Simulation summary

At the DFT (r2SCAN) level, W₈Al₃B (P422) shows a cell parameter a of 5.964 angstrom, a unit cell dimension c of 4.892 angstrom, a crystal density of 14.91 g cm⁻³ and an average nearest-neighbor distance of 2.457 angstrom. According to HSE06+D3(BJ), In2Ga2SSe3 (Pm) (-2% biaxial strain in the (001) plane) has a cell volume per atom of 24.3 Å^3/atom. According to HISS, TaGeSi (I4mm) has a calculated electronic band gap of 0.00 eV. In experiments on TaGeSi (phase not stated), the band gap is 0 eV (metallic, no gap). At the r2SCAN+rVV10 level, Hg₂C₂P₃N (P2₁) shows a formation energy from the elements of 0.47 eV/atom.